Computed values

PbSn2Si in P3m1
functional: DFT (PBEsol)
D(E) averaged from about 0.2 eV below to about 0.2 eV above E_F: 0.172 states/eV per atom

Mo2WAl in P2/m, +1.6% biaxial strain parallel to (100)
functional: SCAN
D(E) averaged from about 0.2 eV below to about 0.2 eV above E_F: 0.627 states/eV per atom
⟨v_F⟩: 4.428 10⁵ m/s

gallium nitride in P-6m2
functional: DFT (PBE)
D(E) averaged from about 0.2 eV below to about 0.2 eV above E_F: 0.269 states/eV per atom
⟨v_F⟩: 4.972 10⁵ m/s
energy relative to wurtzite: 949.3 meV per atom

Sn4As in I4/mmm
functional: PBE+rVV10L
D(E) averaged from about 0.2 eV below to about 0.2 eV above E_F: 0.561 states/eV per atom

Ga2CuGeN4 in P-6m2, at the lattice parameters of CuGa2SiN4
functional: DFT (PBE)
D(E) averaged from about 0.2 eV below to about 0.2 eV above E_F: 0.136 states/eV per atom

inverse perovskite InSc3N
functional: DFT (LDA)
D(E) averaged from about 0.2 eV below to about 0.2 eV above E_F: 0.438 states/eV per atom
Hill shear modulus: 93.79 GPa
Young's modulus E in the Hill approximation: 224.6 GPa
elastic stiffness coefficient c11: 250.9 GPa
elastic stiffness coefficient c12: 59.94 GPa
elastic stiffness coefficient c44: 92.67 GPa

VNbCP in P-6m2, -1.6% biaxial strain in the (10-10) plane
functional: MS2
remark: doubtful: the k-mesh, or the interpolation on it, may be too coarse
D(E) averaged from about 0.2 eV below to about 0.2 eV above E_F: 0.354 states/eV per atom

WHfN in Cm
functional: RPBE
D(E) averaged from about 0.2 eV below to about 0.2 eV above E_F: 0.313 states/eV per atom

Zr2Cd in I4/mmm, on the lattice of Zr2Ag
functional: DFT (LDA)
D(E) averaged from about 0.2 eV below to about 0.2 eV above E_F: 1.161 states/eV per atom
⟨v_F⟩: 3.149 10⁵ m/s

CdTi2 in I4/mmm
functional: DFT (PBE)
D(E) averaged from about 0.2 eV below to about 0.2 eV above E_F: 0.659 states/eV per atom

PtCo2Fe in Pmmm
functional: DFT (LDA)
D(E) averaged from about 0.2 eV below to about 0.2 eV above E_F: 1.127 states/eV per atom
⟨v_F⟩: 2.790 10⁵ m/s
DOS spin polarization near E_F: -38.89 %
largest local spin magnetic moment μ_spin: 2.486 μB

NbTi3Si2Ge2 in Pmmm, +1% uniaxial strain along [001]
functional: DFT (LDA)
D(E) averaged from about 0.2 eV below to about 0.2 eV above E_F: 0.623 states/eV per atom
elastic strain energy: 0.652 meV per atom
uniaxial tensile stress (negative in compression): 1.299 GPa